Calculations on Pb₃SnSe₃S (space group Cm) with PET-OMat-S (machine-learned potential) yield a highest zone-center phonon frequency of the computed cell of 166.8 cm-1 and a Pb₃SnS₄–Pb₃SnSe₄ mixing energy (C2/m endmembers as reference) of 4.735 meV atom⁻¹. With HSE06+D3, we obtain for ZrTi2Se3H3I3 (space group Cm) a highest zone-center phonon frequency of the computed cell of 1132 cm-1 and a ZrSeHI–TiSeHI mixing energy (R3m endmembers as reference) of 11.23 meV atom⁻¹. Calculations on BaMnSO (space group P21/m) (+2% biaxial strain in the (010) plane) with HSE06 yield a highest zone-center phonon frequency of the computed cell of 647.2 cm-1, a largest single-site spin moment (m_max) of 4.062 μ_B, a total energy per atom referenced to zero strain of 6.876 meV atom⁻¹ and an average of the two in-plane principal stresses (tension taken as positive) of 2.562 GPa. With r2SCAN+D3(BJ), we obtain for SiGeS₂Se₂ (space group Imma) a highest zone-center phonon frequency of the computed cell of 547.0 cm-1 and a SiSSe–GeSSe mixing energy (Cmmm endmembers as reference) of 0.870 meV atom⁻¹. With HSE06, we obtain for CdHgZn2Se4 (space group I-4) a highest zone-center phonon frequency of the computed cell of 211.1 cm-1 and a CdZnSe₂–HgZnSe₂ mixing energy (I4̄2d endmembers as reference) of 0.186 meV atom⁻¹. Calculations on InAl₆P₄Sb₃ (space group Cm) with r2SCAN yield a highest zone-center phonon frequency of the computed cell of 428.4 cm-1. Calculations on Pb2SiC3 (space group P3m1) with PET-MAD-S 1.6 (machine-learned potential) yield a highest zone-center phonon frequency of the computed cell of 900.6 cm-1. Calculations on Cu₃Al₂GaS₆ (space group C2/m) with r2SCAN yield a highest zone-center phonon frequency of the computed cell of 459.4 cm-1 and a CuGaS₂–CuAlS₂ mixing energy (R3̄m endmembers as reference) of 1.350 meV atom⁻¹. With r2SCAN, we obtain for AgMnInTe₃ (space group P1) ((100) plane strained biaxially by +1.5%) a highest zone-center phonon frequency of the computed cell of 191.4 cm-1, a largest single-site spin moment (m_max) of 4.477 μ_B, a total energy per atom referenced to zero strain of 2.268 meV atom⁻¹ and an average of the two in-plane principal stresses (tension taken as positive) of 0.730 GPa. With PBEsol, we obtain for zinc-blende GaBi (space group F-43m) a highest zone-center phonon frequency of the computed cell of 184.9 cm-1, a Poisson's ratio (Voigt–Reuss–Hill average) of 0.282, a speed of sound (longitudinal, polycrystalline) of 3.115 km s⁻¹, a transverse elastic wave velocity in the polycrystal of 1.716 km s⁻¹ and a θD from elastic constants of 179.9 K. With N12, we obtain for In4As2NP (space group Cm) a highest zone-center phonon frequency of the computed cell of 447.7 cm-1 and an In₄N₃P–In₄As₃P mixing energy (Cm endmembers as reference) of 86.29 meV atom⁻¹. Calculations on Sn₂PtS₆ (space group P3̄1m) with rev-vdW-DF2 yield a highest zone-center phonon frequency of the computed cell of 327.3 cm-1. With PBEsol, we obtain for RbIn₂IBr₂ (space group I4/mmm) a highest zone-center phonon frequency of the computed cell of 122.7 cm-1. With r2SCAN, we obtain for AcSeBr (space group P4/nmm) a highest zone-center phonon frequency of the computed cell of 179.0 cm-1. With HSE06, we obtain for CaCu₂Se₂ (space group C2/m) a highest zone-center phonon frequency of the computed cell of 217.7 cm-1. With r2SCAN+D3(BJ), we obtain for Re₂MoS₃Se₂Te (space group Cm) a highest zone-center phonon frequency of the computed cell of 419.2 cm-1.